compound; system; functional; remark; result
diamond cubic Si; Li–Pt complex (Li(i)–Pt(Si)), ground-state structure at each charge state q; DFT-HSE06; "the spin is unsure; a charge isn't stable at this strain"; "ΔEf at -2% biaxial strain in the (001) plane, lowest-energy defect orientation, q = -1, EF = E_VBM -121 meV; ΔEf at +2% biaxial strain in the (001) plane, lowest-energy defect orientation, q = -1, EF = E_VBM -321 meV"
zincblende GaAs; Li–Ga complex (Li(i)–Ga(As)), ground-state structure at each charge state q; DFT-HSE06; "the spin is unsure; it may have changed its form"; ΔEf at -2% biaxial strain in the (001) plane, lowest-energy defect orientation, q = +1, EF = E_VBM 136 meV